Computed values

We ran r2SCAN on a Ga atom (bonded to 4 O; 3.69 Å from the defect) at interstitial H (charge -1; as H on metal; nearest metals Zn at 1.6 Å, Zn at 1.8 Å, In at 2.7 Å, Zn at 3.2 Å and Zn at 3.6 Å) in amorphous InGaZnO4 (cooled at 270 K/ps) (remark: not checked against measurements; a learned potential made the glass; the structure isn't a minimum in HSE06; usually not the lowest form at this charge; without the cell's charged background, about 0.2 eV higher per unit of positive charge; with the core hole its sign may differ) and found that its initial-state gallium 1s core-electron binding energy minus its mean value in the film without defects is -0.56 eV and its initial-state Ga 1s core-level binding energy shift relative to the same atom in the defect-free structure is -0.28 eV.